Computed values

compound & space group & method & remark & formation energy referenced to the C2/c phases of AgHfPO5 and AgHfNbO5 [meV per atom] \\
\hline
Ag2Hf2NbPO10 & C2, #5 & MACE-MPA-0 (machine-learned potential) & doubtful: the cell and its end members may not have kept one structure & 11.76 \\